Q: What does LAK on r2SCAN geometries give for the P-4m2 phase of Si3Ge with 1.5×10²¹ phosphorus atoms per cubic centimeter filling 12.5% of the germanium lattice positions (atomically ordered alloy, neutral dopants on a regular lattice, r2SCAN cell of the dopant-free crystal, SOC off) (remark: not checked against measurements)?
A: The Fermi level position above the conduction band edge of the undoped host in the rigid-band approximation (RBA) at the same electron count is 0.499 eV and the rigid-band DOS at EF of the host at the same n-type carrier concentration is 7.3e+21 per eV per cm³.

Q: What does r²SCAN give for bulk SiGe (F-43m) in which 3.7% of the silicon sites are occupied by bismuth (impurity density 8.7×10²⁰ cm⁻³) (atomically ordered alloy, neutral dopants on a regular lattice, r2SCAN cell of the dopant-free crystal, SOC off) (remark: not checked against measurements)?
A: The Fermi level position above the conduction band edge of the undoped host in the rigid-band approximation (RBA) at the same electron count is 0.260 eV and the rigid-band DOS at EF of the host at the same n-type carrier concentration is 5.3e+21 per eV per cm³.